formula; space group; system; functional; remark; result
GaAlTeO6; P42nm, no. 102; -; r2SCAN; -; "mean Ga on-site force constant 289 N/m; mean Al on-site force constant 292 N/m; mean Te on-site force constant 770 N/m; mean O on-site force constant 282 N/m"
HgCdS2; Pna21, no. 33; holes; r2SCAN with spin–orbit coupling; The undoped crystal's own electrons and holes change the coefficient by 10 μV/K or more up to 10¹⁹ per cm³ at 900 K, and the second set's often at heavier doping and lower temperature too. Those values hang on the gap, and on giving electrons and holes the same relaxation time. r2SCAN usually makes a gap too narrow. HSE06 gives these bands a gap of 1.33 eV; "(PF/τ)_max (300 K) 9.7 ×10¹⁰ W/(m K² s); (PF/τ)_max (600 K) 29 ×10¹⁰ W/(m K² s); (PF/τ)_max (900 K) 46 ×10¹⁰ W/(m K² s)"
BaIr2B2; I4/mmm, no. 139; electrons; HSE06 with spin–orbit coupling; -; "thermoelectric power (TEP) at 300 K with doping of 1e+18 per cubic centimetre 3 uV/K; thermoelectric power (TEP) at 300 K with doping of 1e+19 per cubic centimetre 3 uV/K; thermoelectric power (TEP) at 300 K with doping of 1e+20 per cubic centimetre 3 uV/K; thermoelectric power (TEP) at 300 K with doping of 1e+21 per cubic centimetre 9 uV/K"
CsHoS2; R-3m; at 600 K; r2SCAN+rVV10; -; "lattice heat conductivity 1.8 W/(m·K); lattice thermal conductivity without isotope scattering 1.8 W/(m·K); lattice thermal conductivity at a grain size of 100 nm 1.5 W/(m·K); thermal diffusivity of the lattice 1.3 mm²/s; volumetric specific heat at constant volume 1.45 MJ/(m³ K); heat-capacity-weighted phonon–phonon linewidth in per cent of frequency 4.0"
RhAsO4; I41md, no. 109; -; r2SCAN; -; "mean Rh on-site force constant 586 N/m; mean As on-site force constant 422 N/m; mean O on-site force constant 278 N/m"
Cs3CdCl5; I4/mcm, no. 140; electrons; HSE06 with spin–orbit coupling; -; "thermoelectric power (TEP) at 600 K with doping of 1e+18 per cubic centimetre -500 uV/K; thermoelectric power (TEP) at 600 K with doping of 1e+19 per cubic centimetre -304 uV/K; thermoelectric power (TEP) at 600 K with doping of 1e+20 per cubic centimetre -129 uV/K"
Cu2Ga2SeS3; C2, no. 5; Ga 2p core level, reference: gallium, in space group 64; r2SCAN; -; "core-level-to-VBM binding energy difference 1117.56 eV; BE shift 1.16 eV; initial-state core-level shift 0.32 eV; screening contribution to ΔE_B 0.84 eV"
Zr2InC MAX phase; -; -; HSE06 with spin–orbit coupling; -; "intrinsic carrier concentration at 300 K 8.1e+21 per cm³; intrinsic carrier concentration at 600 K 8.1e+21 per cm³; intrinsic carrier concentration at 900 K 8.2e+21 per cm³"